Computed values

Calculations on the band of the antisymmetric Hf-Cl stretch of Cl bonded to Hf (one mode per cell) at the reacting site after the step Sn-O-H* + HfCl4 → Sn-O-HfCl3* + HCl (earlier: SnCl4 binds at O-H and loses Cl as HCl, then H2O replaces the grafted group's Cl with OH, releasing HCl (three times)) on OH-terminated α-cristobalite SiO$_2$(101) with 4.9 single Si-OH groups per nm² (in-plane cell area of 1.6 nm²) with r2SCAN+rVV10 (remark: such values missed their lab check in r2SCAN+rVV10; the product may have lower forms; less sure, as it couples to atoms that were held) yield a harmonic wavenumber of 317 cm-1.